{"compound": "In0.3125Ga0.6875As0.75Sb0.25/In0.125Al0.625Ga0.25As0.625Sb0.375 on InP(001)", "method": "HSE06+SOC", "conduction band offset ΔEc (positive if lower in In0.3125Ga0.6875As0.75Sb0.25) [eV]": 0.782, "valence band offset ΔEv (positive if lower in In0.125Al0.625Ga0.25As0.625Sb0.375) [eV]": 0.203, "calculated band gap of In0.3125Ga0.6875As0.75Sb0.25 [eV]": 0.495, "calculated band gap of In0.125Al0.625Ga0.25As0.625Sb0.375 [eV]": 1.48}